{"formula": "monoclinic HfO2", "sg": "P21/c", "case": "Li_i-In_Hf associate, charge -1, spin 1/2, about C1 symmetry, nucleus: Hf with 7 O at 2.08 to 2.24 Å, 3.23 Å from the atom with the most spin", "xc": "HSE", "remark": "this charge is never the stable one", "atomic spin population (Voronoi partitioning) [electrons]": 0.148, "Ns↑ − Ns↓ in the atom's PAW sphere [electrons]": 0.001, "spin-up minus spin-down p occupation in the atom's PAW sphere [electrons]": 0.002, "d contribution to the site's PAW-sphere spin magnetisation [electrons]": 0.124}
{"formula": "cubic Y2O3", "sg": "Ia-3", "case": "Hf_Y-Ca_Y associate, charge -1, spin 1/2, on the Y site with 6 O at a mean 2.28 Å and the Y site with 6 O at a mean 2.28 Å, about C1 symmetry, nucleus: Y with 6 O at 2.24 to 2.38 Å, 3.8 Å from the atom with the most spin", "xc": "r2SCAN on HSE06 geometries", "atomic spin population (Voronoi partitioning) [electrons]": 0.143}
{"formula": "MgO", "sg": "Fm-3m", "case": "F on O's site next to a vacancy of Mg, charge +1, spin 1, about Cs symmetry, nucleus: F with 5 Mg at 2.08 to 2.20 Å, part of the defect, 4.32 Å from the atom with the most spin", "xc": "PBEsol on HSE06 geometries", "remark": "HSE06, which gave the structure, may spread the hole too far", "atomic spin population (Voronoi partitioning) [electrons]": 0.000}
{"formula": "diamond-cubic Ge", "sg": "Fd-3m", "case": "Cu on Ge's site, at the measured lattice, charge -2, spin 1/2, about Cs symmetry, nucleus: Ge with 4 Ge at 2.45 to 2.46 Å, 4.1 Å from the atom with the most spin, mean of 2 alike", "xc": "DD-PBE0 on HSE06 geometries", "remark": "probably depends on the cell's size; sensitive to the k-mesh", "atomic spin population (Voronoi partitioning) [electrons]": 0.028}
{"formula": "quartz (SiO2)", "sg": "P3221", "case": "S_O-C_O associate, charge +1, spin 1/2, about C1 symmetry, nucleus: Si with 3 O at 1.60 to 1.64 Å and 1 C at 1.86 Å, 1.86 Å from the atom with the most spin", "xc": "DD-PBE0 on HSE06 geometries", "atomic spin population (Voronoi partitioning) [electrons]": 0.012}
{"formula": "zinc-blende GaAs", "case": "Vac_Ga-Sn_Ga associate, charge -1, spin 1/2, about C1 symmetry, nucleus: As with 3 Ga at 2.45 to 2.46 Å, with the most spin", "xc": "HSE", "remark": "probably depends on the cell's size; sensitive to the k-mesh", "atomic spin population (Voronoi partitioning) [electrons]": 0.465, "Ns↑ − Ns↓ in the atom's PAW sphere [electrons]": 0.021, "spin-up minus spin-down p occupation in the atom's PAW sphere [electrons]": 0.233, "d contribution to the site's PAW-sphere spin magnetisation [electrons]": -0.001}
{"formula": "3C-GaP", "case": "H_i-O_P associate, charge +1, spin 1/2, about Cs symmetry, nucleus: Ga with 4 P at 2.36 Å, 3.74 Å from the atom with the most spin", "xc": "PBEsol on HSE06 geometries", "remark": "this charge is never the stable one", "atomic spin population (Voronoi partitioning) [electrons]": 0.019}
{"formula": "zircon-type HfSiO4", "case": "Y_Hf-Al_Si associate, charge -1, spin 1/2, about Cs symmetry, nucleus: Y with 8 O at 2.17 to 2.40 Å, part of the defect, 2.28 Å from the atom with the most spin", "xc": "DD-PBE0 on HSE06 geometries", "atomic spin population (Voronoi partitioning) [electrons]": -0.004}
{"formula": "HfZrO4", "sg": "Pc", "case": "C on O's site next to Sc on Hf's site, polar orthorhombic phase, Hf and Zr in alternate (001) planes, charge 0, spin 1/2, on the O site with 2 Hf and 1 Zr at a mean 2.11 Å, about C1 symmetry, nucleus: Hf with 6 O at 2.09 to 2.39 Å and 1 C at 2.23 Å, 2.23 Å from the atom with the most spin", "xc": "PBEsol on HSE06 geometries", "remark": "this charge is never the stable one", "atomic spin population (Voronoi partitioning) [electrons]": 0.081}
{"formula": "rutile SnO2", "sg": "P42/mnm", "case": "Ir_Sn defect, charge +2, spin 1/2, about D2h symmetry, nucleus: Sn with 6 O at 2.04 to 2.24 Å, 3.77 Å from the atom with the most spin, mean of 4 alike", "xc": "HSE", "atomic spin population (Voronoi partitioning) [electrons]": 0.002, "spin-up minus spin-down p occupation in the atom's PAW sphere [electrons]": 0.001, "d contribution to the site's PAW-sphere spin magnetisation [electrons]": 0.002}
{"formula": "diamond cubic Si", "sg": "Fd-3m", "case": "Te on Si's site next to interstitial O, charge +1, spin 1/2, about Cs symmetry, nucleus: Si with 4 Si at 2.35 to 2.36 Å, 5.78 Å from the atom with the most spin, mean of 2 alike", "xc": "HSE", "remark": "probably depends on the cell's size", "atomic spin population (Voronoi partitioning) [electrons]": 0.006, "Ns↑ − Ns↓ in the atom's PAW sphere [electrons]": 0.002, "spin-up minus spin-down p occupation in the atom's PAW sphere [electrons]": 0.001}
{"formula": "wurtzite GaN", "case": "N_i-Si_Ga associate, charge +1, spin 1/2, about Cs symmetry, nucleus: Si with 4 N at 1.69 to 1.78 Å, part of the defect, 2.61 Å from the atom with the most spin", "xc": "HSE", "atomic spin population (Voronoi partitioning) [electrons]": 0.031, "Ns↑ − Ns↓ in the atom's PAW sphere [electrons]": 0.012, "spin-up minus spin-down p occupation in the atom's PAW sphere [electrons]": 0.022, "d contribution to the site's PAW-sphere spin magnetisation [electrons]": 0.006}
{"formula": "zinc-blende SiGe", "case": "Co_i defect, an ordered alloy, charge 0, spin 3/2, about Td symmetry, nucleus: Co with 4 Si at 2.44 to 2.45 Å and 6 Ge at 2.80 to 2.81 Å, part of the defect and with the most spin", "xc": "r2SCAN on HSE06 geometries", "atomic spin population (Voronoi partitioning) [electrons]": 1.835}
{"formula": "3C-SiC", "sg": "F-43m", "case": "W_Si defect, 3C polytype, charge 0, spin 1, about Td symmetry, nucleus: Si with 4 C at 1.89 Å, 4.36 Å from the atom with the most spin, mean of 6 alike", "xc": "r2SCAN on HSE06 geometries", "atomic spin population (Voronoi partitioning) [electrons]": 0.001}
{"formula": "zircon (ZrSiO4)", "case": "P_Si-Al_Si associate, charge +1, spin 1/2, about Cs symmetry, nucleus: Si with 4 O at 1.63 Å, 3.32 Å from the atom with the most spin", "xc": "HSE", "atomic spin population (Voronoi partitioning) [electrons]": -0.001}
{"formula": "baddeleyite (ZrO2)", "case": "Y_Zr-N_O associate, charge +3, spin 1/2, on the O site with 3 Zr at a mean 2.09 Å, about C1 symmetry, nucleus: Y with 6 O at 2.16 to 2.35 Å, part of the defect, 3.63 Å from the atom with the most spin", "xc": "r2SCAN on HSE06 geometries", "atomic spin population (Voronoi partitioning) [electrons]": 0.001}
{"formula": "zinc-blende InP", "case": "In_P defect, charge -1, spin 1/2, about Cs symmetry, nucleus: In with 3 P at 2.56 to 2.61 Å and 1 In at 2.65 Å, 2.65 Å from the atom with the most spin, mean of 2 alike", "xc": "DD-PBE0 on HSE06 geometries", "atomic spin population (Voronoi partitioning) [electrons]": 0.038}
{"formula": "beta-Si3N4", "sg": "P63/m", "case": "Rh on Si's site, charge -1, spin 1, about C1 symmetry, nucleus: Si with 4 N at 1.66 to 1.75 Å, 3.07 Å from the atom with the most spin", "xc": "DD-PBE0 on HSE06 geometries", "atomic spin population (Voronoi partitioning) [electrons]": 0.012}
{"formula": "rutile (TiO2)", "case": "Ir_Ti defect, charge +3, spin 1, about D2h symmetry, nucleus: Ti with 6 O at 1.91 to 2.09 Å, 3.65 Å from the atom with the most spin, mean of 4 alike", "xc": "PBEsol on HSE06 geometries", "remark": "the ground state is unsure", "atomic spin population (Voronoi partitioning) [electrons]": 0.006}
{"formula": "hexagonal La2O3", "sg": "P-3m1", "case": "Zr_La-Al_La associate, charge 0, spin 1/2, about Cs symmetry, nucleus: La with 7 O at 2.39 to 2.74 Å, 3.54 Å from the atom with the most spin, mean of 2 alike", "xc": "DD-PBE0 on HSE06 geometries", "remark": "this charge is never the stable one", "atomic spin population (Voronoi partitioning) [electrons]": 0.044}
{"formula": "wurtzite AlN", "sg": "P63mc", "case": "H_i-Hf_Al associate, charge +1, spin 1/2, about Cs symmetry, nucleus: Al with 4 N at 1.88 to 1.90 Å, 3.63 Å from the atom with the most spin", "xc": "PBEsol on HSE06 geometries", "remark": "this charge is never the stable one", "atomic spin population (Voronoi partitioning) [electrons]": 0.005}